First-principles data

## a Si dangling bond (backed by three C) near the interface of SiO2 on the polar faces of 4H-SiC, 0.8 Å into the 4H-SiC from interface 1, the Si face, (0001), of 4H-SiC against SiO2, total charge 0, reaction: Si• + NH3 → Si-NH2 + H
RPBE results
remark: one path at one site in one model; an end point may not be fully relaxed; more than one step, with one saddle converged; the path dips below its start; not checked against measurements
activation energy of the forward reaction: 2.20 eV